DFT results

Calculations on L10 FeNi(110) surface (film 5.2 angstroms in thickness) with GGA-PBEsol yield a workfunction of 4.8 eV.
Calculations on ordered ZrCoP0.5Sb0.5(11-20) surface (space group R3m) (film 6.3 angstroms in thickness) with GGA-PBEsol yield a workfunction of 3.6 eV.
Calculations on a Cl dopant on a S site (next to 1 Mo and 2 W) in a sheet of ordered W0.5Mo0.5S2 (1 of 24 replaced) with GGA-PBE (remark: doubtful) yield a workfunction of 3.8 eV.
With GGA-PBE, we obtain for Ta2NbCN2(010) surface (space group Amm2) (film 13.8 angstroms in thickness) a workfunction of 4.5 eV.